First-principles data

With RPBE//r²SCAN+rVV10, we obtain for the reaction O-AlMe2* + glycol → O-AlMe(OCH2CH2OH)* + CH4 (co-reactant's ligand exchange; following O-H* + AlMe3 → O-AlMe2* + CH4; the grafted Al is bonded to one O and one OH of the surface) on α-cristobalite SiO₂(101) slab with 4.9 single Si–OH groups per square nanometer of surface (slab area 1.63 nm² per cell) (remark: not checked against measurements) a reaction energy (from the separated reactants to the separated products) of -1.07 eV, a reaction energy (from the separated reactants to the separated products, at the best site found) of -1.85 eV, a reaction energy (from the separated reactants to the adsorbed products, before desorption) of -1.00 eV and a desorption energy of the gaseous product of -0.07 eV.
Calculations on the dissociation of adsorbed CH₃CH₂I into CH₂CH₂I* and H* on Rh(111) bearing 1.3 hexafluoroacetylacetonate per nm² (1.57 nm² cell, hfac: hexafluoroacetylacetonate) with r²SCAN+rVV10//rev-vdW-DF2 (remark: not checked against measurements; an adsorbed state may be short-lived; the slab's lower magnetic state isn't used) yield a reaction energy (each species adsorbed separately) of 0.09 eV.
With r²SCAN+rVV10, we obtain for the etch step (*Si)CH3 → *SiH + CH2(g) (CH2 leaving; once the site has reacted with 2 H2) on H/4H-SiC(0001̄) at a coverage of one H on every surface C site (supercell cross-section 0.98 nm²) (remark: this method missed its lab check on desorption; may include the relief of strain in an etched pit; on the hexagonally stacked one of this polytype's two terraces) a reaction energy (to the separated products) of 4.41 eV.
With optB88-vdW//rev-vdW-DF2, we obtain for the surface reaction CH₂CHCCH_ads → CH₂CHCC_ads + H_ads on Ti₅Si₃(0001), Si/Ti termination (remark: not checked against measurements; the program warned about an electronic state) a reaction energy (each species adsorbed separately) of -0.42 eV.
With optB88-vdW//rev-vdW-DF2, we obtain for SiIOH* dissociating to OH* + SiI* on Mo/Si-terminated tetragonal MoSi₂ (110) (remark: not checked against measurements) a reaction energy (each species adsorbed separately) of 0.16 eV.
With r²SCAN+rVV10, we obtain for the reaction Co(C5H5)(CO)* → Co(C5H5)* + CO* (further dissociation; following CoCp(CO)2 → Co(C5H5)(CO)* + CO*; the grafted Co is bonded to three Al of the surface) on bare Al(111) (1.10 nm² cell) (remark: not checked against measurements) a reaction energy of 0.42 eV and a reaction energy (to the product, at the best site found) of 0.17 eV.
With r²SCAN+rVV10, we obtain for the reaction Hf-O + H2S → Hf-SH + H-O of one molecule with one Hf-O bond in HfO₂ (amorphous) (single representative site, r(Hf–O) = 2.28 Å, 8 O on the attacked Hf, 4 Hf on the leaving O, angles to the bond 90°/97°/100°) (remark: this method missed its lab check on reaction energies; a learned potential made the glass; other bonds change too; the search is unsure in glasses with a metal; the molecule falls apart with no barrier; includes a lasting rearrangement of the glass) a reaction energy (from the free gas and the empty glass, negative if favourable) of 4.38 eV.
With optB88-vdW//rev-vdW-DF2, we obtain for the elementary step CH₃* + * → CH₂* + H* on Ni₂Al₃(101̄1) with Al termination (remark: not checked against measurements) a reaction energy (each species adsorbed separately) of -0.07 eV.
With r²SCAN+rVV10//rev-vdW-DF2, we obtain for the reaction Hf(CH3O)(MeCp)2(CH3)(NH)* → Hf(CH3O)(MeCp)2(NH)* + CH3* on Hf/N-terminated HfN(100) (remark: this method puts whole depositions too far uphill) a reaction energy (each species adsorbed separately) of -1.10 eV.
With RPBE//rev-vdW-DF2, we obtain for the reaction CO* → C* + O* on Mo(110) precovered with 10.7 F per nm² (1.12 nm² cell) (remark: not checked against measurements; the layer rearranges into a higher form than its reference, and a lower one may exist; the layer has a lower arrangement that the search missed) a reaction energy (each species adsorbed separately) of -1.28 eV.
Calculations on the reaction F* + BF2* → BF3 (ligand's removal by a reducing agent's fragment; following BF3 → BF2* + F*; the grafted B is bonded to three Ta of the surface) on clean (110) surface of Ta (periodic surface cell, 1.23 nm²) with r²SCAN+rVV10 (remark: not checked against measurements) yield a reaction energy (to the separated products) of 1.80 eV, a reaction energy (to the adsorbed products, before desorption) of 0.71 eV and a desorption energy of the gaseous product of 1.09 eV.
With r²SCAN on r²SCAN+rVV10 geometries, we obtain for the reaction Si-O + NH3 → Si-NH2 + H-O of one molecule with one Si-O bond in amorphous La2Si2O7 (mean over 2 typical bonds) (remark: the same calculation in r2SCAN+rVV10 missed its lab check on reaction energies; a learned potential made the glass; the search is unsure in glasses with a metal; at some sites the attacked bond doesn't fully break; at some sites it includes a lasting rearrangement of the glass) a reaction energy (from the free gas and the empty glass, negative if favourable) of 1.29 eV.
Calculations on the elementary step HCHO* + * → HCO* + H* on Mo₅Si₃(110) with Si termination with r²SCAN+rVV10//rev-vdW-DF2 (remark: not checked against measurements) yield a reaction energy (each species adsorbed separately) of 0.31 eV.
With r²SCAN+rVV10, we obtain for the reaction Si-C + HCl → Si-Cl + H-C of one molecule with one Si-C bond in amorphous SiOCN with 11% H (modelled as Si40O40N18C10H14) (at one 1.88 Å bond picked as typical, with the attacked Si bonded to 2 O and 2 C, and the leaving C to 2 H and 2 Si at angles of 106°, 107° and 120° to the bond) (remark: this method missed its lab check on reaction energies; the glass is a bond-switching model) a reaction energy (from the free gas and the empty glass, negative if favourable) of -0.09 eV.
Calculations on the etch step HBr(g) → Br (on 1 In) + H (on 1 O) (HBr splitting its H-Br bond, starting over In and O) on In₂O₃(111) (bixbyite, Ia-3, fluorinated surface, 10.1 F/nm²) (1.78 nm^2 surface supercell) with HSE06-D3(BJ)//r²SCAN+rVV10 (remark: not checked against measurements; the surface has many forms, and lower ones may exist) yield a reaction energy (from the separated reactants to the product) of -1.09 eV.
With RPBE//rev-vdW-DF2, we obtain for the reaction CHOH* → COH* + H* on Si-terminated HfSi(210) (axes b < c < a) (remark: not checked against measurements) a reaction energy (each species adsorbed separately) of 0.52 eV.
With optB88-vdW//rev-vdW-DF2, we obtain for adsorbed CH₃CHCH₂NCH₃ → adsorbed CH₃CHCHNCH₃ + adsorbed H on θ-CuAl₂(101) with Al/Cu termination (remark: not checked against measurements; the surface itself rearranges) a reaction energy (each species adsorbed separately) of 0.15 eV.
Calculations on the breakup of surface-bound SiBr₃Cl into an adsorbed SiBr₂Cl fragment and one bromine adatom on the scandium/silicon-terminated (010) face of ScSi (c the shortest axis, b the longest) with RPBE//rev-vdW-DF2 (remark: not checked against measurements) yield a reaction energy (each species adsorbed separately) of -1.46 eV.
Calculations on the ligand transfer F* + HCOOH → HCOO* + HF, which hands HCOO to a top Al atom (originally bonded to 2 O and 2 F) on amorphous Al2O3 with 7.2 F per nm² (1.11 nm² cell) with RPBE//r²SCAN+rVV10 (remark: not checked against measurements; one patch of a glass that a learned potential made; the ligand ends on another atom; the surface is metastable, as it has a lower form) yield a reaction energy (from the most strongly bound state found to the separated products) of 1.15 eV.
With RPBE//r²SCAN+rVV10, we obtain for the reaction PH2* → PH* + H* (decomposition of an adsorbed fragment; the group's H moves to a surface C atom that is bonded to its site) at the two atoms of one dimer (C-PH2 and bare C) on otherwise H-saturated diamond(001)-2×1 slab (periodic surface cell, 1.01 nm²) (remark: not checked against measurements) a reaction energy of -1.00 eV.
With HSE06-D3(BJ)//r²SCAN+rVV10 with a CCSD(T) cluster correction, we obtain for the etch step (*Ge)GeH3 + H(g) → *Ge• + GeH4(g) (H• breaking the last Ge-Ge back bond) on Ge(111) capped by a monolayer of H, one on each topmost Ge (1.25 nm^2 surface supercell) (remark: not checked against measurements) a reaction energy (from the separated reactants to the separated products) of -0.91 eV, a reaction energy (from the separated reactants to the adsorbed products, before desorption) of -1.14 eV and a desorption energy of the gaseous product of 0.23 eV.
Calculations on CCHCO* → CCHC* + O* on Ir(100) with optB88-vdW//rev-vdW-DF2 (remark: not checked against measurements) yield a reaction energy (each species adsorbed separately) of 0.69 eV.
With r²SCAN+rVV10//rev-vdW-DF2, we obtain for HCHO* → CH₂* + O* on Ru(0001) precovered with 2.9 PF₃/nm² (cell cross-section 1.02 nm^2) (remark: not checked against measurements) a reaction energy (each species adsorbed separately) of -1.19 eV.
With RPBE//rev-vdW-DF2, we obtain for dissociation of adsorbed Zr(CH₃)Cl₃ into adsorbed ZrCl₃ and CH₃ on the Al-terminated (110) surface of D0₂₃ ZrAl₃ (remark: this method puts whole depositions too far uphill) a reaction energy (each species adsorbed separately) of 0.27 eV.